First-principles data

With QSGW, we obtain for strontium thioaluminate in I422 (-0.8% biaxial strain parallel to (110)) a calculated band gap E<sub>g</sub> of 6.02 eV. Calculations on Al<sub>2</sub>InScN<sub>4</sub> in C2/m with AM05 (remark: doubtful) yield a direction-averaged hole mass m<sub>h</sub> (harmonic mean) of 0.532 mₑ. Calculations on diplatinum silicide in Immm with r²SCAN yield an enthalpy of formation of -0.45 eV per atom. Experiment gives Pt2Si (I4/mmm) a formation enthalpy of -213.4 kJ/mol. With PBEsol+DMFT, we obtain for Cd<sub>2</sub>CuTi<sub>2</sub>Zr in I4/mmm a calculated band gap E<sub>g</sub> of 0.00 eV. With r²SCAN, we obtain for Al<sub>4</sub>NP<sub>2</sub>As in Pmm2 (under uniaxial strain of -0.5% in the [001] direction) (remark: without LO-TO splitting) a highest optical phonon frequency at Γ of 539 cm-1. Calculations on ZnCu<sub>2</sub>Mg<sub>3</sub> in Cmmm with PBEsol (remark: without LO-TO splitting) yield a highest optical phonon frequency at Γ of 287 cm-1. Calculations on dimolybdenum nitride in R-3m (P = 2 GPa) with PBEsol yield a density of electronic states g(E) within roughly 0.2 eV on either side of the Fermi level of 0.559 states/eV per atom and an average band velocity magnitude at E<sub>F</sub> of 4.173 10⁵ m/s. With PBEsol, we obtain for Co3IrSb4TeSe3 in R3 a direction-averaged hole mass m<sub>h</sub> (harmonic mean) of 0.351 mₑ, a Voigt–Reuss–Hill shear modulus of 83.44 GPa, a VRH-averaged elastic modulus E of 204.9 GPa, a c<sub>11</sub> of 237.3 GPa, a c<sub>12</sub> of 68.74 GPa and a c<sub>13</sub> of 76.99 GPa. With r²SCAN, we obtain for K2PtS2 in Cmc21 (remark: without LO-TO splitting) a highest optical phonon frequency at Γ of 351 cm-1. With PBEsol, we obtain for CoMo<sub>2</sub>Ti<sub>3</sub> in P4/mmm a net magnetic moment μ of 0.04 μ_B/atom. With vdW-DF-cx, we obtain for ZnMg<sub>4</sub>S<sub>5</sub> in R3m a calculated E<sub>g</sub>^dir of 2.649 eV. Calculations on Ir<sub>9</sub>Nb<sub>2</sub>Ti in P-3m1 with PET-OMAD-S (machine-learned potential) yield a speed of sound (shear waves, polycrystal) of 3.162 km/s and a θ<sub>D</sub> from the mean sound velocity of 428.5 K. With PBEsol, we obtain for tristrontium aluminate in I4/mmm (remark: without LO-TO splitting) a highest optical phonon frequency at Γ of 720 cm-1. With BEEF-vdW, we obtain for TiCaK<sub>2</sub>S<sub>4</sub> in P2/m an electron band mass of 0.87 mₑ. With PET-MAD-S 1.6 (machine-learned potential), we obtain for WTaN<sub>2</sub> in Pmn2<sub>1</sub> an average volume per atom of 12.4 Å3/atom. With WC, we obtain for RbAlAsH in P3m1 an average volume per atom of 22.6 Å3/atom.